HfSSe/ZrS2 van der Waals bilayer in AbC BcA stacking, upper HfSSe layer with S facing ZrS2, Se facing vacuum and Hf in between, stacking notation starts at the bottom, capitals mark anions, common in-plane lattice imposed on the layers by optB86b-vdW (remark: not checked against measurements; sensitive to the choice of valence shells) => relative energy with respect to AbC AbC stacking 26.36 meV per unit cell, vertical separation between the closest atomic planes of neighboring layers 3.085 angstrom